Ta$_6$WSi$_7$ (C2/m, #12) by SCAN → N(E) within ~0.4 eV of E$_F$ 0.338 states/eV per atom
V6CN5 (P2/m), +1% biaxial strain in the (001) plane by optB86b-vdW → N(E) within ~0.4 eV of E$_F$ 0.826 states/eV per atom
Si$_6$C (R3m, #160), ε_[11$\bar{2}$0] = -2.25%, uniaxial by GFN1-xTB (tight binding) → N(E) within ~0.4 eV of E$_F$ 0.097 states/eV per atom, E$_{strain}$ -5.003 meV/atom, σ (uniaxial, tension positive) 1.107 GPa
Ca$_3$Ru$_2$O$_7$ (I4/mmm, #139), in the Sr$_3$Ru$_2$O$_7$ lattice by DFT-PBEsol → N(E) within ~0.4 eV of E$_F$ 0.506 states/eV per atom, spin polarisation near the Fermi level -10.60 %
NbSiC$_2$ (P3m1, #156), ε_[0001] = +1.2%, uniaxial by MS2 → N(E) within ~0.4 eV of E$_F$ 0.210 states/eV per atom
Ti3V2Ge3 (P63/mcm), -0.8% uniaxial strain along [0001] by SCAN → N(E) within ~0.4 eV of E$_F$ 0.666 states/eV per atom
In5SbSe2Te7 (P3m1), on the lattice of Bi5SbSe2Te7 by DFT (LDA) → N(E) within ~0.4 eV of E$_F$ 0.430 states/eV per atom
ZrTa$_7$Si$_8$ (Pmmm, #47) by revTPSS → N(E) within ~0.4 eV of E$_F$ 0.397 states/eV per atom
Ni$_3$P (I$\bar{4}$, #82) by DFT-r2SCAN → N(E) within ~0.4 eV of E$_F$ 0.580 states/eV per atom
pyrite-type PdSe$_2$, at a pressure of 3 GPa by DFT-PBEsol → N(E) within ~0.4 eV of E$_F$ 0.552 states/eV per atom
V$_3$TaNb$_2$C$_6$ (P$\bar{6}$, #174), shear strain of +3.6% between the [11$\bar{2}$0] and [1$\bar{1}$00] directions by DFT-r2SCAN → N(E) within ~0.4 eV of E$_F$ 0.466 states/eV per atom
PdCu$_7$In$_4$ (P$\bar{3}$m1, #164) by AM05 → N(E) within ~0.4 eV of E$_F$ 0.231 states/eV per atom
TiTaNbC$_3$ (Pm, #6), shear strain of +3% between the [001] and [100] directions by DFT-r2SCAN → N(E) within ~0.4 eV of E$_F$ 0.308 states/eV per atom, E$_{strain}$ 7.375 meV/atom, shearing stress (τ) 7.135 GPa
WMo3SeTe7 (Pm), +2.4% biaxial strain in the (001) plane, other dimensions held by vdW-DF2 → N(E) within ~0.4 eV of E$_F$ 0.387 states/eV per atom
HfZr5N6 (P2/m), +2.4% biaxial strain in the (001) plane by DFT-r2SCAN → N(E) within ~0.4 eV of E$_F$ 0.313 states/eV per atom
T2-V$_5$B$_2$Si, ε_[001] = +2%, uniaxial by DFT-PBEsol → N(E) within ~0.4 eV of E$_F$ 0.473 states/eV per atom, E$_{strain}$ 4.917 meV/atom, σ (uniaxial, tension positive) 7.202 GPa
Ti$_2$NbVO$_8$ (C2/m, #12) by DFT (LDA) → N(E) within ~0.4 eV of E$_F$ 0.402 states/eV per atom, spin polarisation near the Fermi level 65.71 %, max. atomic spin moment m$_s$ 1.204 μB
Nb3CN2 (Pmmn), -1% biaxial strain in the (001) plane by WC → N(E) within ~0.4 eV of E$_F$ 0.451 states/eV per atom
Si$_8$C$_7$Ge (P3m1, #156) by GFN1-xTB (tight binding) → N(E) within ~0.4 eV of E$_F$ 0.149 states/eV per atom
ZrNbN$_2$ (P3m1, #156) by optB86b-vdW → N(E) within ~0.4 eV of E$_F$ 0.414 states/eV per atom
Co2Ni3Si10 (I4/mmm) by LAK → N(E) within ~0.4 eV of E$_F$ 0.156 states/eV per atom
Nb5MoC3As3 (P3m1) by LAK → N(E) within ~0.4 eV of E$_F$ 0.509 states/eV per atom
PtHf (P4/mmm) by PW91 → N(E) within ~0.4 eV of E$_F$ 0.879 states/eV per atom
TiPtSi$_2$ (Pmmm, #47) by DFT-PBE → N(E) within ~0.4 eV of E$_F$ 0.559 states/eV per atom